DFT results

SrBaO2(1 1 0) slab (P4/mmm), 10.9 Å thick by PBE => electron affinity 1.11 eV